HISS gives P substituting for S (site 2 of 4) in Hf2S2SeTe (space group P1) (1 in 8) an average DOS within approximately ±0.4 eV of the Fermi level of 0.169 states/eV per atom. HSE06 gives a LaMg$_3$Ca$_2$(101) slab (space group No. 123) (11.1 Å slab) (remark: doubtful: it includes the strain energy of another functional's geometry) a γ$_{surf}$ of 0.75 J m⁻². HISS gives Sb at the As position (SbAs) in a sheet of AsP (1-in-16 replacement) a theoretical largest energy gap near the Fermi level of 2.746 eV and a theoretical occupied-unoccupied gap of 2.746 eV. r2SCAN predicts that the (110) surface of chalcopyrite AgGaS2 (space group I-42d) (16.0 Å film) has an EA of 4.21 eV.